MgMoO4 (magnesium molybdenum oxide) [#13] was studied in r²SCAN, where its electron mass (along [101]) equals 1.9 m_e, its electron mass (along b) equals 2.8 m_e and its electron mass (at 4° from [10−1]) equals 5.3 m_e. Within r²SCAN, Y4GeAs3 [#221] is found to have an interband ε2 (3 eV) of 7.7 and an interband ε2 (5 eV) of 8.9. Ti2MnFe intermetallic [#123] was studied in r²SCAN, where its nearest neighbours (Ti–Fe) equals 2.58 Å and its nearest neighbours (Ti–Mn) equals 2.66 Å. ordered Ta0.5Nb0.5WB2 [#25] was studied in r²SCAN, where its mean interband ε2 from 800 to 2500 nm equals 33. Within r²SCAN, Ca2MgPd5Ga2 intermetallic [#127] is found to have a states at the Fermi level of 0.37 per eV per atom. Within r2SCAN+U, FrMnMo2O8 [C2/m] is found to have an energy of formation of -2.04 eV per atom. Na3ThTi2Te6 (sodium thorium titanium telluride) [#12] was studied in r2SCAN+rVV10, where its hole mass (along a) equals 0.72 m_e, its hole mass (along b) equals 1.1 m_e and its hole mass (normal to the ab plane) equals 12 m_e. Sc5Ga2As2 (scandium gallium arsenide) [#64] was studied in r²SCAN, where its resistivity times mean free path along worst axis equals 59.4 ×10⁻¹⁶ Ω m² and its spin polarisation of current equals 75 %. RbAgNdCl5 (rubidium silver neodymium chloride) [#15] was studied in r2SCAN+rVV10, where its energy of formation equals -2.06 eV per atom. Y2Au2Zn intermetallic [#127] was studied in r²SCAN, where its volume equals 22.6 Å³ per atom. Y4Ni3Cu intermetallic [#25] was studied in r²SCAN, where its interband ε2 (0.5 eV) equals 48, its interband ε2 (0.75 eV) equals 44, its interband ε2 (1 eV) equals 34, its interband ε2 (1.25 eV) equals 32, its interband ε2 (1.5 eV) equals 24 and its interband ε2 (2 eV) equals 17. Within r²SCAN, the 237Np Mössbauer parameters of CaLa2NpN4 (calcium lanthanum neptunium nitride) [#42] is found to have an isomer shift against NpAl2 (Np) of -15 mm/s. Ba2ZrF8 [Pnma] was studied in HSE06, where its theoretical least direct gap equals 8.47 eV and its theoretical band gap with spin-orbit coupling equals 8.46 eV. Within r²SCAN, Ca3Rh4Ge4 [I-43m] (remark: metallic, and in good metals electrons carry most of the heat) is found to have a bulk over shear modulus of 2.73, a longitudinal sound speed of 5.14 km/s, a transverse sound speed of 2.55 km/s, a mean sound speed of 2.87 km/s, a Debye temperature of 316 K and a minimum lattice thermal conductivity of 0.78 W/(m K). BaMg9Zn2 intermetallic [#141] was studied in r²SCAN, where its interband ε2 (0.5 eV) equals 90, its interband ε2 (0.75 eV) equals 84, its interband ε2 (1 eV) equals 73, its interband ε2 (1.25 eV) equals 64, its interband ε2 (1.5 eV) equals 43 and its interband ε2 (2 eV) equals 21. Within r2SCAN+rVV10, Rb2PdI2Cl2 [#25] is found to have a volume of 37.2 Å³ per atom.